DFT results

| Formula | Space group | System | Theory | Remark | Strain energy E_s [meV atom⁻¹] |
|---|---|---|---|---|---|
| Cu₄In₃Sn | Pmm2, No. 25 | uniaxially strained by -2.4% along [001] | GGA-PBE | doubtful | 3.452 |